Computed values

isolated neutral B–Cu atom pair, vs. E<sub>cm</sub>, classical scattering on the repulsive part of V(r), lowest state found
functional: scalar-relativistic ωB97M-V
remark: not checked against measurements
σ<sub>MT</sub>(E = 100 eV): 1.79 Å²
σ<sub>MT</sub>(E = 300 eV): 1.02 Å²
σ<sub>MT</sub>(E = 1000 eV): 0.457 Å²
σ<sub>MT</sub>(E = 3000 eV): 0.184 Å²